| compound | case | theory | remark | result |
|---|---|---|---|---|
| bare copper(111) | reaction HfCp2Me2 → C12H15Hf* + H* (by C-H scission; HfCp2Me2 = bis(cyclopentadienyl)dimethylhafnium), 0.88 nm² cell | optB88-vdW//r2SCAN+rVV10 | not checked against measurements | reaction energy (from the separated reactants to the adsorbed products, with the surface annealed) -0.34 eV |
| a-Si4O5N2 | reaction Si-N + HF → Si-F + H-N of one molecule with one Si-N bond, at one 1.84 Å bond picked for a low product, with the attacked Si bonded to 3 O and 1 N, and the leaving N to 3 Si at angles of 110° and 142° to the bond | rev-vdW-DF2 on r2SCAN+rVV10 geometries | the same calculation in r2SCAN+rVV10 missed its lab check on reaction energies; a learned potential made the glass | reaction energy (from the free gas and the empty glass, negative if favourable) -2.33 eV |
| the reaction Al(acac)I* → Al(acac)* + I* on Al/Rh-terminated RhAl(110) | acac: acetylacetonate | rev-vdW-DF2 | this method puts whole depositions too far uphill; a pose with a barely broken bond is lower | reaction energy (each species adsorbed separately) -0.35 eV |
| CCHC(CHC)CHC* dissociation into CCHCCHC* and CHC* on Co(0001) | - | optB88-vdW//rev-vdW-DF2 | not checked against measurements | reaction energy (each species adsorbed separately) 0.25 eV |
| Si(111) with one F on each top Si atom | etch step (*Si)SiF3 + *Si-F → *Si + *Si + SiF4(g) (SiF4 leaving, with a neighbour's F; once the site has reacted with 2 F2), 1.15 nm² cell | rev-vdW-DF2//r2SCAN+rVV10 | r2SCAN+rVV10 missed its lab check on desorption; an adsorbed atom starts beneath the surface | reaction energy (to the separated products) -0.28 eV; desorption energy of the gaseous product 0.26 eV |
| CH3CCH* dissociation to CH2CCH* + H* on the IrAl(110) surface exposing both Al and Ir | - | RPBE//rev-vdW-DF2 | not checked against measurements | reaction energy (each species adsorbed separately) 0.16 eV |
| Al(CH3)3* dissociation into Al(CH3)2* and CH3* on W(110) | - | rev-vdW-DF2 | this method puts whole depositions too far uphill | reaction energy (each species adsorbed separately) -0.66 eV |
| reaction cyclo[CH(Si)CHCHCHCH]* → (Cp)* + Si* on Si-terminated C49-TiSi2(021) (axes a < c < b) | - | optB88-vdW//rev-vdW-DF2 | not checked against measurements | reaction energy (each species adsorbed separately) 0.06 eV |